Simulation summary

## Cd2 Cs3 O8 Ti2 Tl1 in P-4, No. 81
PBEsol results
onset of strong absorption (10 per μm): 3.563 eV
reflectance at 589 nm: 14.07 %
refractive index at 589 nm: 2.201
extinction coefficient at 589 nm: 0.000
refractive index at 193 nm: 2.036
extinction coefficient at 193 nm: 1.264

## Be1 Ge4 Mg3 P8 in C2, No. 5
evGW@r2SCAN results
onset of strong absorption (10 per μm): 2.996 eV
reflectance at 589 nm: 26.99 %
refractive index at 589 nm: 3.162
extinction coefficient at 589 nm: 0.001
refractive index at 193 nm: 2.200
extinction coefficient at 193 nm: 2.649

## β-OsP4 in P-1
PBEsol results
onset of strong absorption (10 per μm): 1.878 eV
reflectance at 589 nm: 45.45 %
refractive index at 589 nm: 5.023
extinction coefficient at 589 nm: 0.748
refractive index at 193 nm: 1.969
extinction coefficient at 193 nm: 3.159

## monoclinic Ga2S3
TASK results
onset of strong absorption (10 per μm): 4.372 eV
reflectance at 589 nm: 15.70 %
refractive index at 589 nm: 2.313
extinction coefficient at 589 nm: 0.000
refractive index at 193 nm: 2.589
extinction coefficient at 193 nm: 1.315

## Al1 B1 Cu2 S4 in C2, No. 5
r2SCAN results
onset of strong absorption (10 per μm): 3.207 eV
reflectance at 589 nm: 23.10 %
refractive index at 589 nm: 2.851
extinction coefficient at 589 nm: 0.000
refractive index at 193 nm: 2.664
extinction coefficient at 193 nm: 1.101

## O6 Pb1 Sn1 Ti2 in I4mm, No. 107
QSGW results
onset of strong absorption (10 per μm): 4.332 eV
reflectance at 589 nm: 15.92 %
refractive index at 589 nm: 2.328
extinction coefficient at 589 nm: 0.000
refractive index at 193 nm: 2.878
extinction coefficient at 193 nm: 0.939